Calculated properties

When MgCdAlGa3O8 (space group R3m) is calculated with DFT (PBEsol), the volume is 11 Å³ per atom.
We ran TPSS on a sheet of CPH6F and found that its hole mass (harmonic mean over directions) is 3.115 m_e.
We ran rigid-ion Morse (force field) on MgZnO2 (space group P3m1) (-3% uniaxial strain along [0001]) and found that its energy relative to the unstrained cell is 1.822 meV/atom and its uniaxial stress, positive in tension is -1.358 GPa.
We ran GFN1-xTB (tight binding) on an ultrathin sheet of C (+3.2% equibiaxial in-plane strain) (remark: without LO-TO splitting) and found that its highest zone-center phonon frequency is 1311 cm⁻¹.